{"formula": "zinc blende GaN with Zr on 18.8% of the cation sites and compensating vacancies on 6.25% of the cation sites", "case": "stress-free, one quasi-random Ga36Zr9N48 cell", "xc": "HSE06 on r2SCAN+rVV10 geometries", "remark": "not checked against measurements", "valence band edge relative to the wurtzite VBM, with levels aligned at the anions [eV]": 0.07, "CBO with respect to the wurtzite phase (anion-aligned, positive if higher than in wurtzite) [eV]": -0.06}
{"formula": "Ca/Ti co-doped rocksalt AlN with 8.33% Ca and 8.33% Ti on the cation sites", "case": "stress-free, one quasi-random Al40Ca4Ti4N48 cell", "xc": "HSE06 on r2SCAN+rVV10 geometries", "remark": "not checked against measurements", "valence band edge relative to the wurtzite VBM, with levels aligned at the anions [eV]": 0.30, "CBO with respect to the wurtzite phase (anion-aligned, positive if higher than in wurtzite) [eV]": -0.20}
{"formula": "zinc blende Al₀.₆₇Sc₀.₃₃N co-doped with 4.17% Ca and 4.17% Si on the cation sites", "case": "stress-free, one quasi-random Al28Sc16Si2Ca2N48 cell", "xc": "HSE06 on r2SCAN+rVV10 geometries", "remark": "not checked against measurements", "valence band edge relative to the wurtzite VBM, with levels aligned at the anions [eV]": 0.13, "CBO with respect to the wurtzite phase (anion-aligned, positive if higher than in wurtzite) [eV]": -0.50}
{"formula": "(Ca, Ti) co-doped layered hexagonal GaN with 4.17% Ca and 4.17% Ti on the cation sites, layers held flat", "case": "stress-free, one quasi-random Ga44Ca2Ti2N48 cell", "xc": "HSE06 on r2SCAN+rVV10 geometries", "remark": "not checked against measurements", "valence band edge relative to the wurtzite VBM, with levels aligned at the anions [eV]": 0.54, "CBO with respect to the wurtzite phase (anion-aligned, positive if higher than in wurtzite) [eV]": -0.01}
{"formula": "sphalerite-type AlN with Ga occupying 8.33% of the cation sublattice", "case": "stress-free, one quasi-random Al44Ga4N48 cell", "xc": "HSE06 on r2SCAN+rVV10 geometries", "remark": "not checked against measurements", "valence band edge relative to the wurtzite VBM, with levels aligned at the anions [eV]": -0.14, "CBO with respect to the wurtzite phase (anion-aligned, positive if higher than in wurtzite) [eV]": -1.01}
{"formula": "Mg/Mo co-doped rocksalt AlN with 12.5% Mg and 4.17% Mo on the cation sites", "case": "stress-free, one quasi-random Al40Mg6Mo2N48 cell", "xc": "HSE06 on r2SCAN+rVV10 geometries", "remark": "not checked against measurements", "valence band edge relative to the wurtzite VBM, with levels aligned at the anions [eV]": 0.19, "CBO with respect to the wurtzite phase (anion-aligned, positive if higher than in wurtzite) [eV]": -0.20}
{"formula": "rocksalt-structured Al₀.₆₇Sc₀.₃₃N with substitutional Ti (12.5% of cation sites) and charge-compensating cation vacancies (4.17% of cation sites)", "case": "stress-free, one quasi-random Al24Sc16Ti6N48 cell", "xc": "HSE06 on r2SCAN+rVV10 geometries", "remark": "not checked against measurements", "valence band edge relative to the wurtzite VBM, with levels aligned at the anions [eV]": 0.43, "CBO with respect to the wurtzite phase (anion-aligned, positive if higher than in wurtzite) [eV]": -1.65}
{"formula": "sphalerite-type AlN with In occupying 16.7% of the cation sublattice", "case": "stress-free, one quasi-random Al40In8N48 cell", "xc": "HSE06 on r2SCAN+rVV10 geometries", "remark": "not checked against measurements", "valence band edge relative to the wurtzite VBM, with levels aligned at the anions [eV]": 0.12, "CBO with respect to the wurtzite phase (anion-aligned, positive if higher than in wurtzite) [eV]": -0.21}
{"formula": "Ca/Ta co-doped rocksalt AlN with 16.7% Ca and 8.33% Ta on the cation sites", "case": "stress-free, one quasi-random Al36Ca8Ta4N48 cell", "xc": "HSE06 on r2SCAN+rVV10 geometries", "remark": "not checked against measurements", "valence band edge relative to the wurtzite VBM, with levels aligned at the anions [eV]": -0.07, "CBO with respect to the wurtzite phase (anion-aligned, positive if higher than in wurtzite) [eV]": -0.40}
{"formula": "Ca/O co-doped Al₀.₆₇Sc₀.₃₃N (8.33% Ca on metal sites, 8.33% O on anion sites) constrained to the flat-layered hexagonal geometry", "case": "stress-free, one quasi-random Al28Sc16Ca4N44O4 cell", "xc": "HSE06 on r2SCAN+rVV10 geometries", "remark": "not checked against measurements", "valence band edge relative to the wurtzite VBM, with levels aligned at the anions [eV]": 1.01, "CBO with respect to the wurtzite phase (anion-aligned, positive if higher than in wurtzite) [eV]": -0.59}
{"formula": "Be/O co-doped Al₀.₆₇Sc₀.₃₃N (4.17% Be on metal sites, 4.17% O on anion sites) constrained to the flat-layered hexagonal geometry", "case": "stress-free, one quasi-random Al30Sc16Be2N46O2 cell", "xc": "HSE06 on r2SCAN+rVV10 geometries", "remark": "not checked against measurements", "valence band edge relative to the wurtzite VBM, with levels aligned at the anions [eV]": 1.24, "CBO with respect to the wurtzite phase (anion-aligned, positive if higher than in wurtzite) [eV]": -0.49}
{"formula": "layered hexagonal polymorph of GaN (kept unbuckled) with zinc on 12.5% of the metal sites and 4.17% of the nitrogen sites vacant for charge balance", "case": "stress-free, one quasi-random Ga42Zn6N46 cell", "xc": "HSE06 on r2SCAN+rVV10 geometries", "remark": "not checked against measurements", "valence band edge relative to the wurtzite VBM, with levels aligned at the anions [eV]": 0.27, "CBO with respect to the wurtzite phase (anion-aligned, positive if higher than in wurtzite) [eV]": -0.12}
{"formula": "layered hexagonal phase of Ga₀.₇₅Sc₀.₂₅N with an yttrium cation fraction of 4.17%, constrained to stay flat", "case": "stress-free, one quasi-random Ga34Sc12Y2N48 cell", "xc": "HSE06 on r2SCAN+rVV10 geometries", "remark": "not checked against measurements", "valence band edge relative to the wurtzite VBM, with levels aligned at the anions [eV]": 0.84, "CBO with respect to the wurtzite phase (anion-aligned, positive if higher than in wurtzite) [eV]": -0.13}
{"formula": "rock salt GaN with Zn on 8.33% of the cation sites and Si on 8.33% of the cation sites", "case": "stress-free, one quasi-random Ga40Zn4Si4N48 cell", "xc": "HSE06 on r2SCAN+rVV10 geometries", "remark": "not checked against measurements", "valence band edge relative to the wurtzite VBM, with levels aligned at the anions [eV]": -0.04, "CBO with respect to the wurtzite phase (anion-aligned, positive if higher than in wurtzite) [eV]": -0.98}
{"formula": "B-doped rocksalt Ga₀.₇₅Sc₀.₂₅N with 12.5% of the cation sites substituted", "case": "stress-free, one quasi-random Ga30Sc12B6N48 cell", "xc": "HSE06 on r2SCAN+rVV10 geometries", "remark": "not checked against measurements", "valence band edge relative to the wurtzite VBM, with levels aligned at the anions [eV]": -0.17, "CBO with respect to the wurtzite phase (anion-aligned, positive if higher than in wurtzite) [eV]": -0.15}
{"formula": "sphalerite-type AlN with Lu occupying 33.3% of the cation sublattice", "case": "stress-free, one quasi-random Al32Lu16N48 cell", "xc": "HSE06 on r2SCAN+rVV10 geometries", "remark": "not checked against measurements", "valence band edge relative to the wurtzite VBM, with levels aligned at the anions [eV]": -0.07, "CBO with respect to the wurtzite phase (anion-aligned, positive if higher than in wurtzite) [eV]": -0.43}
{"formula": "Sc-doped rocksalt AlN with 33.3% of the cation sites substituted", "case": "stress-free, one quasi-random Al32Sc16N48 cell", "xc": "HSE06 on r2SCAN+rVV10 geometries", "remark": "not checked against measurements", "valence band edge relative to the wurtzite VBM, with levels aligned at the anions [eV]": 1.18, "CBO with respect to the wurtzite phase (anion-aligned, positive if higher than in wurtzite) [eV]": -0.88}
{"formula": "sphalerite-type AlN with B occupying 8.33% of the cation sublattice", "case": "stress-free, one quasi-random Al44B4N48 cell", "xc": "HSE06 on r2SCAN+rVV10 geometries", "remark": "not checked against measurements", "valence band edge relative to the wurtzite VBM, with levels aligned at the anions [eV]": -0.14, "CBO with respect to the wurtzite phase (anion-aligned, positive if higher than in wurtzite) [eV]": -1.41}
{"formula": "zinc blende Al₀.₆₇Sc₀.₃₃N co-doped with 4.17% Zn and 4.17% Ti on the cation sites", "case": "stress-free, one quasi-random Al28Sc16Ti2Zn2N48 cell", "xc": "HSE06 on r2SCAN+rVV10 geometries", "remark": "not checked against measurements", "valence band edge relative to the wurtzite VBM, with levels aligned at the anions [eV]": 0.22, "CBO with respect to the wurtzite phase (anion-aligned, positive if higher than in wurtzite) [eV]": -0.08}
{"formula": "Ga-doped rocksalt Al₀.₇₅Sc₀.₂₅N with 25% of the cation sites substituted", "case": "stress-free, one quasi-random Al24Sc12Ga12N48 cell", "xc": "HSE06 on r2SCAN+rVV10 geometries", "remark": "not checked against measurements", "valence band edge relative to the wurtzite VBM, with levels aligned at the anions [eV]": 0.85, "CBO with respect to the wurtzite phase (anion-aligned, positive if higher than in wurtzite) [eV]": -0.51}
{"formula": "rock salt AlN with O on 6.25% of the anion sites and compensating vacancies on 2.08% of the cation sites", "case": "stress-free, Al47N45O3 cell", "xc": "HSE06 on r2SCAN+rVV10 geometries", "remark": "not checked against measurements", "valence band edge relative to the wurtzite VBM, with levels aligned at the anions [eV]": -0.07, "CBO with respect to the wurtzite phase (anion-aligned, positive if higher than in wurtzite) [eV]": 1.35}
{"formula": "Be-doped rocksalt GaN with 6.25% cation substitution and charge-compensating vacancies on 2.08% of the nitrogen sites", "case": "stress-free, one quasi-random Ga45Be3N47 cell", "xc": "HSE06 on r2SCAN+rVV10 geometries", "remark": "not checked against measurements", "valence band edge relative to the wurtzite VBM, with levels aligned at the anions [eV]": 0.13, "CBO with respect to the wurtzite phase (anion-aligned, positive if higher than in wurtzite) [eV]": 0.10}
{"formula": "sphalerite-type Al₀.₇₅Sc₀.₂₅N with B occupying 8.33% of the cation sublattice", "case": "stress-free, one quasi-random Al32Sc12B4N48 cell", "xc": "HSE06 on r2SCAN+rVV10 geometries", "remark": "not checked against measurements", "valence band edge relative to the wurtzite VBM, with levels aligned at the anions [eV]": -0.22, "CBO with respect to the wurtzite phase (anion-aligned, positive if higher than in wurtzite) [eV]": -0.46}
{"formula": "hexagonal ZnO (layered, sheets fixed flat) with an average Mg cation-site occupancy of 25% and the dopants in successively filled adjacent layers perpendicular to c", "case": "stress-free, Zn36Mg12O48 cell", "xc": "HSE06 on r2SCAN+rVV10 geometries", "remark": "not checked against measurements", "valence band edge relative to the wurtzite VBM, with levels aligned at the anions [eV]": 0.18, "CBO with respect to the wurtzite phase (anion-aligned, positive if higher than in wurtzite) [eV]": 0.07}
{"formula": "(Ca, Ti) co-doped layered hexagonal AlN with 12.5% Ca and 12.5% Ti on the cation sites, layers held flat", "case": "stress-free, one quasi-random Al36Ca6Ti6N48 cell", "xc": "HSE06 on r2SCAN+rVV10 geometries", "remark": "not checked against measurements", "valence band edge relative to the wurtzite VBM, with levels aligned at the anions [eV]": 0.45, "CBO with respect to the wurtzite phase (anion-aligned, positive if higher than in wurtzite) [eV]": 0.13}
{"formula": "(Mg, Ta) co-doped layered hexagonal GaN with 33.3% Mg and 16.7% Ta on the cation sites, layers held flat", "case": "stress-free, one quasi-random Ga24Mg16Ta8N48 cell", "xc": "HSE06 on r2SCAN+rVV10 geometries", "remark": "not checked against measurements", "valence band edge relative to the wurtzite VBM, with levels aligned at the anions [eV]": -0.33, "CBO with respect to the wurtzite phase (anion-aligned, positive if higher than in wurtzite) [eV]": -0.43}
{"formula": "zinc blende ZnO with Cd on 50% of the cation sites", "case": "stress-free, one quasi-random Zn24Cd24O48 cell", "xc": "HSE06 on r2SCAN+rVV10 geometries", "remark": "not checked against measurements", "valence band edge relative to the wurtzite VBM, with levels aligned at the anions [eV]": -0.01, "CBO with respect to the wurtzite phase (anion-aligned, positive if higher than in wurtzite) [eV]": -0.11}
{"formula": "layered hexagonal phase of Al₀.₇₅Sc₀.₂₅N with an yttrium cation fraction of 8.33%, constrained to stay flat", "case": "stress-free, one quasi-random Al32Sc12Y4N48 cell", "xc": "HSE06 on r2SCAN+rVV10 geometries", "remark": "not checked against measurements", "valence band edge relative to the wurtzite VBM, with levels aligned at the anions [eV]": 1.20, "CBO with respect to the wurtzite phase (anion-aligned, positive if higher than in wurtzite) [eV]": -0.53}
{"formula": "rocksalt-structured Zn₀.₆₇Mg₀.₃₃O with substitutional Sn (2.08% of cation sites) and charge-compensating cation vacancies (2.08% of cation sites)", "case": "stress-free, one quasi-random Zn30Mg16SnO48 cell", "xc": "HSE06 on r2SCAN+rVV10 geometries", "remark": "not checked against measurements", "valence band edge relative to the wurtzite VBM, with levels aligned at the anions [eV]": 0.08, "CBO with respect to the wurtzite phase (anion-aligned, positive if higher than in wurtzite) [eV]": 0.66}
{"formula": "sphalerite-type ZnO with Mg occupying 50% of the cation sublattice", "case": "stress-free, one quasi-random Zn24Mg24O48 cell", "xc": "HSE06 on r2SCAN+rVV10 geometries", "remark": "not checked against measurements", "valence band edge relative to the wurtzite VBM, with levels aligned at the anions [eV]": -0.02, "CBO with respect to the wurtzite phase (anion-aligned, positive if higher than in wurtzite) [eV]": -0.12}
{"formula": "Mg/Hf co-doped rocksalt AlN with 25% Mg and 25% Hf on the cation sites", "case": "stress-free, one quasi-random Al24Mg12Hf12N48 cell", "xc": "HSE06 on r2SCAN+rVV10 geometries", "remark": "not checked against measurements", "valence band edge relative to the wurtzite VBM, with levels aligned at the anions [eV]": -0.07, "CBO with respect to the wurtzite phase (anion-aligned, positive if higher than in wurtzite) [eV]": -0.55}
{"formula": "zinc blende AlN co-doped with 25% Ca and 25% Ti on the cation sites", "case": "stress-free, one quasi-random Al24Ca12Ti12N48 cell", "xc": "HSE06 on r2SCAN+rVV10 geometries", "remark": "not checked against measurements", "valence band edge relative to the wurtzite VBM, with levels aligned at the anions [eV]": 0.22, "CBO with respect to the wurtzite phase (anion-aligned, positive if higher than in wurtzite) [eV]": -0.37}